Computed values

r2SCAN+rVV10 shifted to the HSE06 gap predicts that P2Se [Pm] has a computed onset above band gap of 0.52 eV, an onset of direct absorption at 10 per μm of 2.59 eV, a direct absorption at 589 nm of 1.8 per μm and an efficiency of an ideal solar cell 0.5 μm thick by direct absorption of 16.4 %.
r2SCAN shifted to the HSE06 gap with spin–orbit coupling predicts that RbLiTeI6 [P312] has a computed onset above band gap of 0.01 eV, an onset of direct absorption at 10 per μm of 2.25 eV, a direct absorption at 589 nm of 0.00 per μm and an efficiency of an ideal solar cell 0.5 μm thick by direct absorption of 20.2 %.
r2SCAN shifted to the HSE06 gap predicts that LiCuNpS3 [Cmcm] has a computed onset above band gap of 0.03 eV, an onset of direct absorption at 10 per μm of 2.23 eV, a direct absorption at 589 nm of 5.0 per μm and an efficiency of an ideal solar cell 0.5 μm thick by direct absorption of 21.6 %.
r2SCAN+rVV10 shifted to the HSE06 gap predicts that K2ZrS3 [Cmcm] has a computed onset above band gap of 0.08 eV, an onset of direct absorption at 10 per μm of 2.90 eV, a direct absorption at 589 nm of 0.00 per μm and an efficiency of an ideal solar cell 0.5 μm thick by direct absorption of 11.2 %.
r2SCAN+rVV10 shifted to the HSE06 gap gives K4Y3ScSe8 [R-3m] a computed onset above band gap of 0.53 eV, an onset of direct absorption at 10 per μm of 3.51 eV, a direct absorption at 589 nm of 0.00 per μm and an efficiency of an ideal solar cell 0.5 μm thick by direct absorption of 4.0 %.
r2SCAN+rVV10 shifted to the HSE06 gap predicts that C12H11Cl2MnN5O [Cc] has a computed onset above band gap of 0.51 eV, an onset of direct absorption at 10 per μm of 4.09 eV, a direct absorption at 589 nm of 0.00 per μm and an efficiency of an ideal solar cell 0.5 μm thick by direct absorption of 4.6 %.
r2SCAN+rVV10 shifted to the HSE06 gap predicts that BaCdSbI [R-3m] has a computed onset above band gap of 0.58 eV, an onset of direct absorption at 10 per μm of 2.22 eV, a direct absorption at 589 nm of 9.5 per μm and an efficiency of an ideal solar cell 0.5 μm thick by direct absorption of 14.9 %.
r2SCAN shifted to the HSE06 gap with spin–orbit coupling gives MgHfNi2Bi2 [I-42d] a computed onset above band gap of 0.20 eV, an onset of direct absorption at 10 per μm of 0.87 eV, a direct absorption at 589 nm of 42 per μm and an efficiency of an ideal solar cell 0.5 μm thick by direct absorption of 2.7 %.
r2SCAN+rVV10 shifted to the HSE06 gap predicts that C14H14CuIN2O2 [Pc] has a computed onset above band gap of 0.02 eV, an onset of direct absorption at 10 per μm of 1.77 eV, a direct absorption at 589 nm of 9.3 per μm and an efficiency of an ideal solar cell 0.5 μm thick by direct absorption of 28.8 %.
r2SCAN+rVV10 shifted to the HSE06 gap predicts that Ag2NpI8 [C2/m] has a computed onset above band gap of 0.08 eV, an onset of direct absorption at 10 per μm of 2.54 eV, a direct absorption at 589 nm of 5.2 per μm and an efficiency of an ideal solar cell 0.5 μm thick by direct absorption of 24.6 %.
r2SCAN+rVV10 shifted to the HSE06 gap gives CdZn4Te4Se [Imm2] a computed onset above band gap of 0.08 eV, an onset of direct absorption at 10 per μm of 3.19 eV, a direct absorption at 589 nm of 0.86 per μm and an efficiency of an ideal solar cell 0.5 μm thick by direct absorption of 19.4 %.
r2SCAN+U shifted to the HSE06 gap predicts that FeClO2 [P2/c] has a computed onset above band gap of 0.42 eV, an onset of direct absorption at 10 per μm of 2.56 eV, a direct absorption at 589 nm of 0.00 per μm and an efficiency of an ideal solar cell 0.5 μm thick by direct absorption of 13.6 %.
r2SCAN+U shifted to the HSE06 gap predicts that K2CuCoCl6 [P-1] has a computed onset above band gap of 0.06 eV, an onset of direct absorption at 10 per μm of 2.64 eV, a direct absorption at 589 nm of 0.00 per μm and an efficiency of an ideal solar cell 0.5 μm thick by direct absorption of 12.1 %.
r2SCAN+U shifted to the HSE06 gap gives Sr2MnPdO6 [R-3m] a computed onset above band gap of 0.05 eV, an onset of direct absorption at 10 per μm of 2.34 eV, a direct absorption at 589 nm of 3.6 per μm and an efficiency of an ideal solar cell 0.5 μm thick by direct absorption of 21.1 %.
r2SCAN+rVV10 shifted to the HSE06 gap gives Ba6Rh2AsI3 [C2/m] a computed onset above band gap of 0.21 eV, an onset of direct absorption at 10 per μm of 1.77 eV, a direct absorption at 589 nm of 32 per μm and an efficiency of an ideal solar cell 0.5 μm thick by direct absorption of 27.4 %.
r2SCAN shifted to the HSE06 gap predicts that Bi2NpMoO8 [Cmmm] has a computed onset above band gap of 0.04 eV, an onset of direct absorption at 10 per μm of 2.22 eV, a direct absorption at 589 nm of 6.6 per μm and an efficiency of an ideal solar cell 0.5 μm thick by direct absorption of 30.1 %.